Calculated properties

HSE06 gives the (001) surface of HfS2 [Fd-3m] (5.1 Å film) an electron affinity (EA) of 4.14 eV. HSE06 predicts that the (100) Ba2Ag2CoO2Se2 surface [I4/mmm] (t_film = 8.1 Å) (remark: doubtful: the cells may be in different spin or electronic states, so their differences needn't come from the stated change) has an electron affinity (EA) of 2.82 eV. HSE06 gives the (110) Cs3BAs2 surface [C2/c] (t_film = 6.7 Å) an electron affinity (EA) of 1.17 eV. HSEsol predicts that the (11-20) HgGa4Sb4Te surface [R3m] (t_film = 8.7 Å) has an electron affinity (EA) of 3.92 eV. HISS gives the (010) ordered In0.25Al0.75As0.75Sb0.25 surface [Cm] (t_film = 6.3 Å) an electron affinity (EA) of 4.74 eV. LDA gives the (010) Pb3SeTe2 surface [Pmmn] (t_film = 6.4 Å) an electron affinity (EA) of 3.69 eV. HSE06 gives the (11-20) In4AlN2As3 surface [R3m] (t_film = 3.9 Å) an electron affinity (EA) of 3.28 eV. r2SCAN gives a 2D sheet of Li2HfCl6 (lithium hafnium chloride) an electron affinity (EA) of 3.76 eV. HISS predicts that the (11-20) ordered KPbAs0.5Sb0.5 surface [P3m1] (t_film = 4.4 Å) has an electron affinity (EA) of 1.71 eV. HSE06 predicts that the (001) LuVO3 perovskite surface (t_film = 7.7 Å) (remark: doubtful) has an electron affinity (EA) of 2.31 eV. HISS predicts that a (001)-oriented surface of LiO (lithium peroxide) [Pnma] (t_film = 12.3 Å) has an electron affinity (EA) of 0.92 eV. HSE06 predicts that the (010) surface of TiRuO3 [P21/m] (11.0 Å film) has an electron affinity (EA) of 3.05 eV. HSE06 predicts that the (11-20) ordered Mg0.4Zn0.6S0.8Te0.2 surface [R3m] (t_film = 7.9 Å) has an electron affinity (EA) of 3.14 eV. HSE06 gives the (100) CdHgOSe surface [Pca2_1] (t_film = 10.0 Å) an electron affinity (EA) of 4.81 eV. PBEsol predicts that the (110) Mg2Si3O8 surface [C2/m] (t_film = 9.4 Å) has an electron affinity (EA) of 3.04 eV. SCAN+rVV10 predicts that the (110) surface of ScCuSnSe2Te [Cmcm] (11.3 Å film) has an electron affinity (EA) of 4.40 eV. HSE06 predicts that the (11-20) Ga5N2PAs2 surface [R3m] (t_film = 5.5 Å) (remark: doubtful: the cell's symmetry or starting geometry may have kept it from a lower structure) has an electron affinity (EA) of 4.28 eV. LDA predicts that a slab model of the (010) surface of calcium oxide (CaO3) (around 9 angstroms thick, outermost oxygen swapped out for selenium) has an electron affinity (EA) of 4.45 eV. PBEsol gives a (11-20)-oriented surface of KCrS2 (potassium chromium disulfide) [P-3m1] (t_film = 7.2 Å) an electron affinity (EA) of 3.05 eV. r2SCAN gives the (11-20) CaGeSeO6 surface [P312] (t_film = 9.8 Å) an electron affinity (EA) of 4.81 eV. PBEsol gives the (11-20) Al4NP3 surface [R3m] (t_film = 7.4 Å) an electron affinity (EA) of 4.16 eV. r2SCAN+D3(BJ)-ATM predicts that the (010) RbHgF2Br surface [P2_1/m] (t_film = 7.3 Å) has an electron affinity (EA) of 3.45 eV. HSE06 gives a (100)-oriented surface of BaAl2S4 (barium thioaluminate) [P4/nbm] (t_film = 3.8 Å) an electron affinity (EA) of 2.54 eV. PBEsol gives a 2D sheet of titanium chromium chloride (TiCrCl6) an electron affinity (EA) of 5.07 eV.